Simulation summary

Compound	Symmetry	Method	Lattice constant a [angstrom]	b lattice parameter [angstrom]	Cell parameter along the c axis [angstrom]
ordered Ge0.25Si0.75O2	Immm	PBE	5.491	6.053	6.107